* the gas-phase dissociative ionization e⁻ + Y(SiH3)3 → Y(SiH3)2 + SiH3⁺ + 2 e⁻: PBE0-D3(BJ)//ωB97X-D3(BJ) (remark: not checked against measurements) thermodynamic threshold energy at 0 K 10.60 eV
* ion-pair production in the gas phase (e + NiH2 → NiH⁺ + H⁻ + e): ωB97M-V//ωB97X-D3(BJ) (remark: not checked against measurements; a ground state's spin is unsure) thermodynamic threshold energy at 0 K 9.78 eV
* e + Ga(NH2)2 → NH2 + Ga(NH2)+ + 2e (dissociative ionization, gas phase): CCSD(T)//ωB97X-D3(BJ) (remark: not checked against measurements) thermodynamic threshold energy at 0 K 10.22 eV
* the gas-phase dissociative electron attachment e⁻ + C3H8 → C2H5⁻ + CH3, parent molecule: propane: ωB97M-V//ωB97X-D3(BJ) (remark: not checked against measurements) thermodynamic threshold energy at 0 K 4.01 eV
* gas-phase dissociative electron attachment e⁻ + SnMeF → SnMe⁻ + F: CCSD(T)//ωB97X-D3(BJ) (remark: not checked against measurements) thermodynamic threshold energy at 0 K 4.18 eV
* gas-phase ion-pair formation e⁻ + Zr(NH2)(NMe2) → Zr(NMe2)⁺ (rearranged) + NH2⁻ + e⁻: B2GP-PLYP-D3(BJ)//ωB97X-D3(BJ) (remark: not checked against measurements; a ground state's spin is unsure) thermodynamic threshold energy at 0 K 9.26 eV
* gas-phase dissociative ionization e⁻ + Rh(hfac)(cod) → Rh(cod) + hfac⁺ (rearranged) + 2 e⁻, cod: 1,5-cyclooctadiene, hfac: hexafluoroacetylacetonato: r²SCAN-D4//ωB97X-D3(BJ) (remark: not checked against measurements) thermodynamic threshold energy at 0 K 14.91 eV
* the gas-phase dissociative ionization e⁻ + Rh(allyl)(CO)2 → Rh(CO)2⁺ + allyl + 2 e⁻: r²SCAN-D4//ωB97X-D3(BJ) (remark: not checked against measurements; a ground state's spin is unsure) thermodynamic threshold energy at 0 K 11.17 eV